Simulation summary

Calculations on the reaction O-H* + GaCl3 → O-GaCl2* + HCl at a full inhibitor layer of aniline (bound by aniline + OH* → C6H6N* + H2O; 4.5 per nm²), less one molecule per cell, on amorphous Al2O3 with 7.2 OH per 100 Å² of surface (1.11 nm² supercell) with r²SCAN+rVV10 (remark: not checked against measurements; one patch of a glass that a learned potential made; the slab has a lower form) yield a saddle-point energy relative to the isolated reactants of -0.37 eV, an energy barrier with respect to the adsorbed state of 0.90 eV, a transition-state destabilization by the inhibitor (positive if raised), inhibited minus uninhibited surface at their respective best sites of 0.60 eV, a reaction energy from the separated reactants to the adsorbed products of -0.77 eV and a reaction energy to the fully separated products, referenced to the separated reactants of -0.29 eV.

With r²SCAN+rVV10, we obtain for the reaction MoF6 → MoF4* + F* + F* at a full inhibitor layer of acetylacetone (enol) (bound by Hacac → C5H7O2* + ½ H2; 3.3 per nm²) on bare Mo(110) surface (1.54 nm² supercell) (remark: the inhibitors move aside, over an unknown barrier) a shortest reacting Mo–F bond distance in the transition-state structure, of 3 of 2.04 Å, a longest reacting Mo–F bond distance in the transition-state structure, of 3 of 3.19 Å and an interatomic distance of the reacting Mo–Mo pair in the TS geometry of 3.52 Å.

With transition-state theory on r²SCAN+rVV10, we obtain for the reaction C4H7O2* + H2 → nPrCOOH + H* at a full inhibitor layer of butanoic acid (bound by nPrCOOH + OH* → C4H7O2* + H2O; 3.4 per nm²) on amorphous SiO2 with 4.1 OH per 100 Å² of surface (1.45 nm² surface unit cell, gas-phase pressure of 10 Pa) (remark: this method missed its lab check on layers' densities and losses; a lower path may exist; one patch of a glass that a learned potential made; the saddle covers only part of the step; the slab has a lower form) an Arrhenius activation energy for reaction from the adsorbed state (250 °C) of 1.49 eV, a log10 of the prefactor of the reaction from the adsorbed state in s⁻¹ at 250 °C of 9.7, a log10 of the rate constant from the adsorbed state in s⁻¹ at 250 °C of -4.6, a lg(k_rev/s⁻¹), T = 250 °C of 5.5 and a log10 of the reactive sticking coefficient at 250 °C of -17.3.

With r²SCAN+rVV10, we obtain for the reaction AsH3 → AsH2* + H* on Ge(100) (2×1) reconstructed surface with every dimer atom capped by one H (1.28 nm² supercell) a dTS(As–Ge) of the bond formed in the reaction of 2.48 Å, a dTS(H–Ge) of the bond formed in the reaction of 2.08 Å, a dTS(As–H) of the bond cleaved in the reaction of 1.60 Å and a lower limit of the transition-state imaginary frequency of 764 1/cm.

With optB88-vdW//r²SCAN+rVV10, we obtain for the reaction C2H5O* → C2H5* + O* at a full inhibitor layer of ethanol (bound by EtOH → C2H5O* + H*; 5.1 per nm²) on clean C54-TiSi2(001) (1.57 nm² supercell) (remark: r2SCAN+rVV10 missed its lab check on layers' densities and losses; other bonds change too; the products may lie far above their lowest places; the slab has a lower form) a reaction energy to the adsorbed products of 0.17 eV.

With transition-state theory on optB88-vdW//r²SCAN+rVV10, we obtain for the reaction O-H* + Hf(MeCp)2Me(OMe) → O-Hf(MeCp)2Me* + MeOH (Hf(MeCp)2Me(OMe) = methoxo(methyl)bis(methylcyclopentadienyl)hafnium) on (2×1)-reconstructed Si(100) with each dimer capped by one OH and one H (OH groups all on the same side of the row) (1.18 nm² surface unit cell, gas-phase pressure of 10 Pa) (remark: not checked against measurements) an activation energy from the local Arrhenius slope for gaseous product desorption at 250 °C of 0.68 eV and a log10[k_des(product) (s⁻¹)] at 250 °C of 10.7.

With transition-state theory on optB88-vdW//r²SCAN+rVV10, we obtain for the reaction MeSO3H → O3SMe* + H* (by O-H scission; MeSO3H = methanesulfonic acid) on bare Ru(0001) (1.01 nm² cell, gas at 10 Pa) (remark: r2SCAN+rVV10 missed its lab check on sticking probabilities; a lower, reacted state exists) a log10 of the rate constant from the adsorbed state in s⁻¹ at 250 °C of 12.8, a lg(k_rev/s⁻¹), T = 250 °C of -1.1 and a log10 of the reactive sticking coefficient at 250 °C of 0.0.

With transition-state theory on r²SCAN+rVV10, we obtain for the reaction OH* + BuSH → SBu* + H2O (BuSH = butanethiol) on hydroxylated monoclinic HfO2(-111), with 2.3 terminal OH and 2.3 bridging OH per nm² (1.31 nm² cell, gas at 10 Pa) (remark: this method missed its lab check on sticking probabilities; a lower path may exist; with estimated vibrations) a log10 of the prefactor of the reaction from the adsorbed state in s⁻¹ at 250 °C of 12.6 and a log10 of the rate constant from the adsorbed state in s⁻¹ at 250 °C of 9.9.

With transition-state theory on r²SCAN+rVV10, we obtain for tricarbonyl(trimethylenemethane)ruthenium adsorbed on a full inhibitor layer of (dimethylamino)trimethylsilane (bound by SiMe3(NMe2) → SiC5H14N* + ½ H2; 2.0 per nm²) on bare Rh(111) surface (0.99 nm² supercell) (remark: not checked against measurements; r2SCAN+rVV10's magnetism here may be an artefact; with estimated vibrations) an Arrhenius desorption activation energy of the intact molecule at 250 °C of 0.69 eV, a log10 A (s⁻¹), molecular desorption, 250 °C of 17.6, a common logarithm of k_des in s⁻¹ for the molecularly adsorbed species leaving intact at 150 °C of 9.3, a common logarithm of k_des in s⁻¹ for the molecularly adsorbed species leaving intact at 250 °C of 10.9 and a common logarithm of k_des in s⁻¹ for the molecularly adsorbed species leaving intact at 350 °C of 12.0.

Calculations on the reaction Hacac → acac* + H* (by O-H scission, with the H going to the surface's N; Hacac = acetylacetone (enol)) on bare c-TaN(100) (distorted) (1.54 nm² supercell) with optB88-vdW//r²SCAN+rVV10 (remark: r2SCAN+rVV10 missed its lab check on barriers; a lower path may exist; a structure isn't fully relaxed; its electronic state is in doubt; the ideal slab's distortion is peculiar to this cell) yield an energy barrier with respect to the adsorbed state of 1.38 eV and a saddle-point energy relative to the isolated reactants of -1.78 eV.

With transition-state theory on r²SCAN+rVV10, we obtain for the reaction Ru(acac)2(CO)2 → C12H13O6Ru* + H* (by C-H scission, with the H going to the surface's N; Ru(acac)2(CO)2 = bis(acetylacetonato)dicarbonylruthenium) at a full inhibitor layer of aniline (bound by aniline → C6H6N* + ½ H2; 4.5 per nm²), less one molecule per cell, on bare TiN(100) (1.78 nm² cell, gas at 10 Pa) (remark: not checked against measurements; an unconfirmed saddle; the product can fall back, so it assumes a further step that takes 1 s; with estimated vibrations) a log10 of the site-normalised net rate (s⁻¹) at 150 °C, parallel reactions not considered of -29.8, a log10 of the site-normalised net rate (s⁻¹) at 250 °C, parallel reactions not considered of -27.7 and a log10 of the site-normalised net rate (s⁻¹) at 350 °C, parallel reactions not considered of -26.2.

With transition-state theory on HSE06-D3(BJ)//r²SCAN+rVV10, we obtain for the reaction Si-H* + MoF6 → Si-F* + MoHF5 on Si0.5Ge0.5(100)-(2×1), with one H on each dimer atom (1.22 nm² cell, gas at 10 Pa) (remark: r2SCAN+rVV10 missed its lab check on sticking probabilities; an electron probably moves on adsorption; its electronic state is in doubt; one random arrangement of the alloy; the path was followed in a higher electronic state) an Arrhenius activation energy for reaction from the adsorbed state (250 °C) of 0.91 eV and a log10 of the rate constant from the adsorbed state in s⁻¹ at 250 °C of 2.3.

With transition-state theory on rev-vdW-DF2//r²SCAN+rVV10, we obtain for the reaction Co(C5H5)* + H2 → CoH* + CpH on Cu2O(100) with 5.6 bridging OH per nm² (a model of copper's native oxide), carrying the product of O-H* + CoCp2 → O-Co(C5H5)* + CpH (1.43 nm² surface unit cell, gas-phase pressure of 10 Pa) (remark: not checked against measurements; its electronic state is in doubt; the precursor's own reaction is doubtful) an activation energy from the local Arrhenius slope for gaseous product desorption at 250 °C of 1.78 eV and a log10[k_des(product) (s⁻¹)] at 250 °C of 1.1.

Calculations on the reaction C2H5O* + H2O → EtOH + OH* at a full inhibitor layer of ethanol (bound by EtOH + OH* → C2H5O* + H2O; 4.5 per nm²) on hydroxylated ZrO2(-111) in the monoclinic phase, with 4.5 bridging OH/nm² (1.33 nm² supercell) with HSE06-D3(BJ)//r²SCAN+rVV10 (remark: r2SCAN+rVV10 missed its lab check on layers' densities and losses; a lower path may exist) yield an energy barrier with respect to the adsorbed state of 0.84 eV and a saddle-point energy relative to the isolated reactants of -0.34 eV.

With transition-state theory on r²SCAN+rVV10 (no better than guessing on published processes), we obtain for the initial uptake of RuO4 with no inhibitor on bare TiC(100) versus amorphous SiO2 with 4.1 OH per nm² (precursor at 10 Pa) (remark: this method missed its lab check on sticking probabilities; first steps on ideal surfaces, not a film's selectivity; one patch of a glass that a learned potential made; the limits are for a further step that takes 1 s or no time; the slab has a lower form; this approach missed its lab check on selectivity; uptake on TiC(100) may be too high) a log₁₀ of uptake rate on TiC(100) over SiO2 (lower limit, 150 °C) of 11.3, a log₁₀ of uptake rate on TiC(100) over SiO2 (lower limit, 250 °C) of 10.0, a log₁₀ of uptake rate on TiC(100) over SiO2 (lower limit, 350 °C) of 9.1, an upper limit of the common logarithm of the ratio of the uptake rate on the (100) surface of TiC to that on SiO2 at 150 °C of 23.4, an upper limit of the common logarithm of the ratio of the uptake rate on the (100) surface of TiC to that on SiO2 at 250 °C of 22.0 and an upper limit of the common logarithm of the ratio of the uptake rate on the (100) surface of TiC to that on SiO2 at 350 °C of 21.1.

With r²SCAN+rVV10, we obtain for the reaction Ru(EtCp)2 → C14H17Ru* + H* (by C-H scission; Ru(EtCp)2 = bis(ethylcyclopentadienyl)ruthenium) on bare Cu(110) (1.08 nm² cell) (remark: not checked against measurements) a reaction energy from the separated reactants to the adsorbed products of -1.54 eV.

With r²SCAN+rVV10, we obtain for dicarbonyl(cyclopentadienyl)cobalt adsorbed on a full inhibitor layer of aniline (bound by aniline → C6H6N* + ½ H2; 2.0 per nm²), less one molecule per cell, on bare Co(0001) surface (1.47 nm² supercell) a d_min(C_molecule–Co_surface) of 1.99 Å, a h(Co) of the precursor above the uppermost heavy atom of the unperturbed layer of 0.0 Å and a Bader net charge of the adsorbate of -1.27 e.

With r²SCAN+rVV10, we obtain for the reaction Hf(NMe2)4 → C8H23HfN4* + H* (by C-H scission; Hf(NMe2)4 = tetrakis(dimethylamido)hafnium) at a full inhibitor layer of (dimethylamino)trimethylsilane (bound by SiMe3(NMe2) → SiC5H14N* + ½ H2; 1.9 per nm²), less one molecule per cell, on bare Ir(111) surface (1.59 nm² supercell) a length of the reacting C–H bond in the transition-state structure of 1.58 Å, a length of the reacting H–Ir bond in the transition-state structure of 1.62 Å and a length of the reacting C–Ir bond in the transition-state structure of 2.38 Å.

With r²SCAN+rVV10, we obtain for the reaction [C6H5O]* + Hf(NMe2)4 → NMe2* + [C6H5O]Hf(NMe2)3 (Hf(NMe2)4 = tetrakis(dimethylamido)hafnium) at a full inhibitor layer of phenol (bound by phenol → C6H5O* + H*; 1.7 per nm²), less one molecule per cell, on a-Si3N4 with 4.3 NH2/nm² and 4.3 NH/nm² (1.16 nm² supercell) (remark: not checked against measurements; its edge-sharing tetrahedra may be unusually reactive; one patch of a glass that a learned potential made; the slab has a lower form) a reaction energy from the separated reactants to the adsorbed products of -1.36 eV and a reaction energy to the fully separated products, referenced to the separated reactants of -0.16 eV.

Calculations on the reaction HfCp2Me2 → Hf(C5H5)2Me* + Me* (HfCp2Me2 = bis(cyclopentadienyl)dimethylhafnium) at a full inhibitor layer of butanethiol (bound by BuSH → C4H9S* + ½ H2; 6.1 per nm²) on bare W(110) surface (1.48 nm² surface unit cell, gas-phase pressure of 10 Pa) with transition-state theory on r²SCAN+rVV10 (remark: not checked against measurements; a surface atom is drawn up, over an unknown barrier; from a constrained structure, not a true saddle; the final products' energy is unknown; with estimated vibrations) yield a log10 of the site-normalised net rate (s⁻¹) at 150 °C, parallel reactions not considered of -96.2, a log10 of the site-normalised net rate (s⁻¹) at 250 °C, parallel reactions not considered of -78.5 and a log10 of the site-normalised net rate (s⁻¹) at 350 °C, parallel reactions not considered of -66.5.

Calculations on tricarbonyl(trimethylenemethane)ruthenium adsorbed on a full inhibitor layer of aniline (bound by aniline + OH* → C6H6N* + H2O; 3.6 per nm²), less one molecule per cell, on Co native oxide surface model: wurtzite CoO(0001), 5.7 OH/nm², all bridging (1.40 nm² supercell) with HSE06-D3(BJ)//r²SCAN+rVV10 (remark: not checked against measurements) yield an adsorption energy for molecular (undissociated) adsorption, negative if favorable of -0.75 eV.

Calculations on H2 adsorbed on Ru(EtCp)(dmpd)-exposed amorphous Ta2O5 (4.7 OH·nm⁻²) carrying O-Ru(EtCp)* from reaction with O-H*, with Hdmpd released (1.27 nm² supercell) with transition-state theory on r²SCAN+rVV10 (remark: not checked against measurements; a bond of the adsorbed molecule is much longer than in the gas; one patch of a glass that a learned potential made; the precursor's own reaction is doubtful; the slab has a lower form) yield an Arrhenius desorption activation energy of the intact molecule at 250 °C of 0.42 eV, a log10 A (s⁻¹), molecular desorption, 250 °C of 15.5, a common logarithm of k_des in s⁻¹ for the molecularly adsorbed species leaving intact at 150 °C of 10.5, a common logarithm of k_des in s⁻¹ for the molecularly adsorbed species leaving intact at 250 °C of 11.5, a common logarithm of k_des in s⁻¹ for the molecularly adsorbed species leaving intact at 350 °C of 12.1 and a common logarithm of k_des in s⁻¹ for the molecularly adsorbed species leaving intact at 450 °C of 12.6.

Calculations on the reaction [C6H5N]H* + Hf(NMe2)4 → [C6H5N]Hf(NMe2)3* + HNMe2 (Hf(NMe2)4 = tetrakis(dimethylamido)hafnium) at a full inhibitor layer of aniline (bound by aniline → C6H6N* + H*; 2.7 per nm²), less one molecule per cell, on NiSi(010) (bare, space group Pnma, shortest axis b) (1.13 nm² surface unit cell, gas-phase pressure of 10 Pa) with transition-state theory on rev-vdW-DF2//r²SCAN+rVV10 (remark: not checked against measurements; the slab has a lower form; with estimated vibrations) yield a log10 of the site-normalised net rate (s⁻¹) at 150 °C, parallel reactions not considered of -2.6, a log10 of the site-normalised net rate (s⁻¹) at 250 °C, parallel reactions not considered of -3.5 and a log10 of the site-normalised net rate (s⁻¹) at 350 °C, parallel reactions not considered of -4.0.

Calculations on the reaction O-H* + Ru(EtCp)2 → O-Ru(EtCp)* + EtCpH (Ru(EtCp)2 = bis(ethylcyclopentadienyl)ruthenium) on GaN(0001) with 3/4 ML OH and 1/4 ML H2O on the top-layer Ga atoms (1.05 nm² surface unit cell, gas-phase pressure of 10 Pa) with transition-state theory on r²SCAN+rVV10 (remark: this method missed its lab check on sticking probabilities; a lower path may exist; the polar slab has an unscreened field; the slab has a lower form) yield a log10 of the site-normalised net rate (s⁻¹) at 150 °C, parallel reactions not considered of -21.4, a log10 of the site-normalised net rate (s⁻¹) at 250 °C, parallel reactions not considered of -17.6, a log10 of the site-normalised net rate (s⁻¹) at 350 °C, parallel reactions not considered of -14.9 and a log10 of the site-normalised net rate (s⁻¹) at 450 °C, parallel reactions not considered of -13.0.

With transition-state theory on rev-vdW-DF2//r²SCAN+rVV10, we obtain for the reaction RuCp2 → Ru(C5H5)* + C5H5* (RuCp2 = bis(cyclopentadienyl)ruthenium) on hydroxylated wz-ZnO(0001) slab with a bridging OH surface density of 5.6 nm⁻² (1.08 nm² surface unit cell, gas-phase pressure of 10 Pa) (remark: this method missed its lab check on sticking probabilities; from a constrained structure, not a true saddle; the polar slab has an unscreened field; with estimated vibrations) a log10 of the rate constant from the adsorbed state in s⁻¹ at 250 °C of -2.6.

With transition-state theory on optB88-vdW//r²SCAN+rVV10, we obtain for the reaction O-H* + Ru(EtCp)2 → O-Ru(EtCp)* + EtCpH (Ru(EtCp)2 = bis(ethylcyclopentadienyl)ruthenium) at a full inhibitor layer of pyridine (bound by pyridine → pyridine*; 1.9 per nm²), less one molecule per cell, on native-oxide model for ruthenium consisting of a disordered RuO2 layer on Ru(0001) with 3.8 OH per square nanometre (1.57 nm² surface unit cell, gas-phase pressure of 10 Pa) (remark: not checked against measurements; its electronic state is in doubt; one patch of a glass that a learned potential made; with estimated vibrations) a log10 of the rate constant from the adsorbed state in s⁻¹ at 250 °C of -3.9.

With transition-state theory on r²SCAN+rVV10, we obtain for the reaction O-H* + Ru(tmm)(CO)3 → O-Ru(CO)3(tmm·H)* (Ru(tmm)(CO)3 = tricarbonyl(trimethylenemethane)ruthenium) at a full inhibitor layer of aniline (bound by aniline + OH* → C6H6N* + H2O; 2.7 per nm²) on amorphous MoO3 slab with a surface OH density of 4.1 per nm², modeling the native oxide on molybdenum (1.46 nm² surface unit cell, gas-phase pressure of 10 Pa) (remark: not checked against measurements; a surface atom is drawn up, over an unknown barrier; from a constrained structure, not a true saddle; one patch of a glass that a learned potential made; with estimated vibrations) a log10 of the prefactor of the reaction from the adsorbed state in s⁻¹ at 250 °C of 13.2 and a log10 of the rate constant from the adsorbed state in s⁻¹ at 250 °C of 0.1.

With optB88-vdW//r²SCAN+rVV10, we obtain for the reaction [C6H5N]H* + Ru(EtCp)2 → [C6H5N]Ru(EtCp)* + EtCpH (Ru(EtCp)2 = bis(ethylcyclopentadienyl)ruthenium) at a full inhibitor layer of aniline (bound by aniline + OH* → C6H6N* + H2O; 4.3 per nm²), less one molecule per cell, on amorphous InGaZnO4 with 6.9 OH per nm² (1.16 nm² cell) (remark: not checked against measurements; a higher saddle may lie on the way; crowded by its periodic images; one patch of a glass that a learned potential made; the slab has a lower form) an energy barrier with respect to the adsorbed state of 4.12 eV.

Calculations on the reaction [C6H6N]* + MoCl5 → Cl* + [C6H6N]MoCl4 at a full inhibitor layer of aniline (bound by aniline → C6H6N* + H*; 3.6 per nm²), less one molecule per cell, on bare Si-Co-Si-terminated CoSi2(111) surface (1.10 nm² supercell) with r²SCAN+rVV10 (remark: not checked against measurements; from a constrained structure, not a true saddle) yield a saddle-point energy relative to the isolated reactants of -2.31 eV and an energy barrier with respect to the adsorbed state of 0.22 eV.